First-principles data

At the HSE06@PBE level, a 2D sheet of ordered Hf0.5Zr0.5Se2 shows a calculated Eg of 1.41 eV.
At the r2SCAN+D3(BJ) level, HfWSe2Te2 (space group #187) shows a calculated Eg of 0.00 eV.
According to BLYP, a 2D sheet of ordered Ge0.5Sn0.5SSe has a calculated Eg of 0.40 eV.
According to PBE0@PBE, In5YN6 (space group #164) has a calculated Eg of 1.86 eV.
At the RPBE level, Ti2CO2 (space group #139) (under 6 GPa pressure) shows a calculated Eg of 0.00 eV.
According to PBEsol, AlGa3N3P (space group #156) (shear strain of +3% between the [11-20] and [1-100] directions) has a calculated Eg of 0.00 eV.
According to HSE06+D3(BJ), GaInNAs (space group #156) (remark: doubtful: the step to a band edge, which was taken from another method's bands, may not hold here) has a calculated Eg of 0.00 eV.
According to PBEsol, MoZrTi2C4 (space group #12) (ε_biax = -1.5% in the (001) plane, all other strains zero) has a calculated Eg of 0.00 eV.
According to LDA (VWN), ordered Ta0.2Nb0.8C (space group #166) (under biaxial strain of +4.5% in the (0001) plane) has a calculated Eg of 0.00 eV.
According to r2SCAN, Nb2CN (space group #44) has a calculated Eg of 0.00 eV.
At the HSEsol level, a 2D sheet of chromium tribromide shows a calculated Eg of 3.08 eV.
At the TPSS level, ordered SrZr0.5Ti0.5O3 (space group #87) shows a calculated Eg of 2.94 eV.
At the PBE level, ordered Mg0.5Zn0.5S0.75Se0.25 (space group #156) (under biaxial strain of -1.6% in the (0001) plane) shows a calculated Eg of 1.91 eV.
According to PBE, FeMnB8 (space group #10) (shear strain of +2.25% between the [100] and [010] directions) has a calculated Eg of 0.00 eV.
At the B3LYP level, Cd2STe (space group P3m1) shows a calculated Eg of 1.11 eV.
According to PBEsol, AlGaInN3 (space group #156) has a calculated Eg of 0.81 eV.